Computed values

With GGA-PBEsol, we obtain for lead zirconate (PbZrO3) [P4mm, tetragonal] (+1.5% (001) biaxial strain, out-of-plane dimension fixed) an energy relative to the unstrained cell of 5.956 meV/atom and a mean in-plane stress, positive in tension of 4.486 GPa.
Calculations on Mn9InGa2 [P-62m, hexagonal] (+2% (0001) biaxial strain, out-of-plane dimension fixed) with PET-OMat-S (machine-learned potential) yield an energy relative to the unstrained cell of 3.463 meV/atom and a mean in-plane stress, positive in tension of 1.626 GPa.
With PET-OMat-S (machine-learned potential), we obtain for MnZnO2 [Pmc21, orthorhombic] (-3% (001) biaxial strain, out-of-plane dimension fixed) an energy relative to the unstrained cell of 20.13 meV/atom and a mean in-plane stress, positive in tension of -8.553 GPa.
With PET-MAD-S 1.6+D3(BJ) (machine-learned potential), we obtain for In2PAs [P-4m2] (+1.6% biaxial strain in the (110) plane, other dimensions held) an energy relative to the unstrained cell of 5.581 meV/atom and a mean in-plane stress, positive in tension of 2.027 GPa.
Calculations on ZnIn5 [R32, rhombohedral] ((0001) plane strained biaxially by -0.5%) with MACE-MPA-0 (machine-learned potential) yield an energy relative to the unstrained cell of 0.162 meV/atom and a mean in-plane stress, positive in tension of -0.205 GPa.
Calculations on CdZn2O3 [P63mc] (+2.4% uniaxial strain along [0001]) with GGA-PBEsol yield an energy relative to the unstrained cell of 3.213 meV/atom and a uniaxial stress, positive in tension of 3.435 GPa.
Calculations on ordered Sn0.125Si0.375Ge0.5 [Amm2, orthorhombic] ((010) plane strained biaxially by -1.2%) with GGA-PBE yield an energy relative to the unstrained cell of 3.201 meV/atom and a mean in-plane stress, positive in tension of -1.764 GPa.
Calculations on MnFePd [I4mm, tetragonal] (shear strain of +3.6% between the [001] and [100] directions) with MACE-MPA-0 (machine-learned potential) yield an energy relative to the unstrained cell of 5.029 meV/atom and a shear stress of 3.239 GPa.
With GGA-PBEsol, we obtain for indium fluoride (InF3) [Pm-3m, cubic] ((001) plane strained biaxially by -1.2%) an energy relative to the unstrained cell of 4.866 meV/atom and a mean in-plane stress, positive in tension of -3.264 GPa.
Calculations on Ti4NbN5 [R-3m] (-1.6% uniaxial strain along [0001]) with PET-OMat-S (machine-learned potential) yield an energy relative to the unstrained cell of 2.179 meV/atom and a uniaxial stress, positive in tension of -4.450 GPa.
With revPBE+D3(BJ), we obtain for Ba2PCl [R-3m] (-1.6% uniaxial strain along [11-20]) an energy relative to the unstrained cell of 1.158 meV/atom and a uniaxial stress, positive in tension of -0.667 GPa.
With GGA-PBE, we obtain for RbCa4AsO3 [P-6m2, hexagonal] (uniaxial ε_[0001] = +1.6%, ε_⊥ = 0) an energy relative to the unstrained cell of 0.724 meV/atom and a uniaxial stress, positive in tension of 0.707 GPa.
Calculations on ordered Sn0.5Ge0.5O2 [P2/c, monoclinic] ((100) plane strained biaxially by -2.4%) with PET-OMAD-S (machine-learned potential) yield an energy relative to the unstrained cell of 12.03 meV/atom and a mean in-plane stress, positive in tension of -7.774 GPa.
With PET-OMAD-S+D3(BJ) (machine-learned potential), we obtain for 6H-CdI2 [P-3m1] (-3% biaxial strain in the (0001) plane) an energy relative to the unstrained cell of 10.26 meV/atom and a mean in-plane stress, positive in tension of -1.846 GPa.
With DFT-LDA, we obtain for ordered In0.5Ga0.25Al0.25As [Pmm2, orthorhombic] (shear strain of +1.2% between the [100] and [001] directions) an energy relative to the unstrained cell of 0.499 meV/atom and a shear stress of 0.535 GPa.
Calculations on YSc2In2N5 [Imm2, orthorhombic] ((001) plane strained biaxially by +1.6%) with GGA-PBEsol yield an energy relative to the unstrained cell of 7.615 meV/atom and a mean in-plane stress, positive in tension of 6.051 GPa.
Calculations on Sr2TiFeO6 [Fm-3m, cubic] (uniaxial [110] strain of -1.5%) with PET-OMat-S (machine-learned potential) yield an energy relative to the unstrained cell of 1.346 meV/atom and a uniaxial stress, positive in tension of -2.518 GPa.
Calculations on Rb3Ca2Cl7 [I4/mmm, tetragonal] ((110) plane strained biaxially by +1%) with PET-MAD-S 1.6 (machine-learned potential) yield an energy relative to the unstrained cell of 0.677 meV/atom and a mean in-plane stress, positive in tension of 0.338 GPa.
Calculations on orthorhombic barium titanate ((010) plane strained biaxially by -0.75%) with GGA-PBEsol yield an energy relative to the unstrained cell of 1.722 meV/atom and a mean in-plane stress, positive in tension of -2.628 GPa.
With PET-OMat-S (machine-learned potential), we obtain for Zn3InAlO6 [R3m] (-3.6% uniaxial strain along [1-100], other dimensions held) an energy relative to the unstrained cell of 10.80 meV/atom and a uniaxial stress, positive in tension of -8.203 GPa.
Calculations on ordered Si0.5Ge0.25Sn0.25 [Pmm2, orthorhombic] (+3% (001) biaxial strain, out-of-plane dimension fixed) with DFT-LDA yield an energy relative to the unstrained cell of 20.48 meV/atom and a mean in-plane stress, positive in tension of 4.475 GPa.
With rigid-ion Morse (force field), we obtain for TiGeO4 [Cmmm] (+1% biaxial strain in the (100) plane) an energy relative to the unstrained cell of 3.247 meV/atom and a mean in-plane stress, positive in tension of 5.144 GPa.
With SevenNet-0 (machine-learned potential), we obtain for W2Mo5N7 [P-6m2] (-1.5% biaxial strain in the (0001) plane) an energy relative to the unstrained cell of 9.121 meV/atom and a mean in-plane stress, positive in tension of -10.03 GPa.
Calculations on Na2Zn2O3 [P21/c, monoclinic] ((100) plane strained biaxially by -3.6%) with CHGNet 0.3.0 (machine-learned potential) yield an energy relative to the unstrained cell of 10.41 meV/atom and a mean in-plane stress, positive in tension of -3.633 GPa.